formula	case	functional	remark	activation energy E<sub>a</sub> with respect to the adsorbed reactant state [eV]	saddle-point energy relative to the separated-reactant asymptote [eV]	ΔE‡_rev (adsorbed products → TS) [eV]	overall E<sub>a</sub> (max. rise from any state to a later one, incl. desorption) [eV]
α-cristobalite SiO<sub>2</sub>(101) at a single-silanol coverage of 4.9 groups/nm²	etch step (*O)HfF3 + HF(g) → *OH + HfF4(g) (HF breaking the last Hf-O back bond; once the site has reacted with 2 HF; Hf in place of the reacting Si atom; the site also has a dative bond to *OH), 1.63 nm² cell	RPBE//r2SCAN+rVV10	r2SCAN+rVV10 missed its lab check on barriers; the reference surface relaxed to a lower form	0.80	0.36	0.69	0.80